Al3Rh2La (Cmcm); r²SCAN; root-mean-square Fermi velocity: 4.69 10⁵ m/s; plasma frequency along a: 3.59 eV; plasma frequency along b: 3.99 eV; plasma frequency along c: 3.61 eV
SbAs3O6 (P212121); r²SCAN+rVV10; volume: 15.5 Å³/atom
InTm2Si2 (P4/mbm); r²SCAN; bulk modulus: 85 GPa
SnZnLa6N2 (Fm-3m); r²SCAN; energy of formation: -0.97 eV/atom
orthorhombic Ruddlesden–Popper La-4310(010) surface (Cmce); r²SCAN; surface energy: 1.00 J/m2
ZnNb2C (P63/mmc); r²SCAN; shear modulus: 97 GPa; Young's modulus: 245 GPa
SnSrAs (P4/nmm); r²SCAN+rVV10; shear modulus: 24 GPa; Young's modulus: 62 GPa
Ir4Zr3Si4 (Immm); r²SCAN; bulk modulus: 222 GPa
Ni14Tb6B4C (Amm2), non-spin-polarized; r²SCAN; energy of formation: -0.41 eV/atom
InTaRh2 (I4/mmm); r²SCAN; energy of formation: -0.54 eV/atom
CuYOTe (P4/nmm); r²SCAN; energy of formation: -2.02 eV/atom
GaInNi8Co12NaB6(111) surface (F-43m); RPBE; adsorption energy of H by RPBE: -0.43 eV
AcBaSiO3N (P21/c); HSE06; calculated band gap: 4.21 eV
AgY4Ge2Si3(10-11) surface (R-3m); r²SCAN; surface energy: 1.20 J/m2
Mo6V2MgS16 (Pnnm); r²SCAN; energy of formation: -1.05 eV/atom
V5Te4 (C2/m); r²SCAN+rVV10; calculated band gap: 0.00 eV
Ta4CdMgO12(110) surface (Cmmm); r²SCAN; surface energy: 1.13 J/m2
In3GaN4 (Pmn21); HSE06+D3; net moment: 0.00 μB/atom
calcium dioxide (Pa-3); r²SCAN, harmonic; lowest optical phonon at Γ (negative if imaginary) by r2SCAN: 121 cm⁻¹; highest phonon at Γ without the LO shift by r2SCAN: 894 cm⁻¹; lowest phonon among the waves that double the cell (negative if imaginary) by r2SCAN: -61 cm⁻¹; most imaginary phonon (negative, or 0 if there is none) by r2SCAN: -61 cm⁻¹; top of the phonon spectrum by r2SCAN: 894 cm⁻¹
PrClF2 (P21/m); r²SCAN+rVV10 (remark: 4f moments left out); net moment: 0.00 μB/atom
BiSc3B4O12 (C2/c); derived from HSE06, and from the study of self-trapping (r²SCAN, with the carrier's self-interaction removed), with any spin-orbit correction; calculated band gap, with any spin-orbit shift, less the depth of the self-trapped electron's level: 1.66 eV
CuLiO2 (Cmcm); r²SCAN; density: 4.54 g/cm³; energy above competing phases: 30 meV/atom; cohesive energy: 4.04 eV/atom
Zn3Si5N8 (P1); r²SCAN; net moment: 0.00 μB/atom
Ga2W (Cmcm); r²SCAN; net moment: 0.00 μB/atom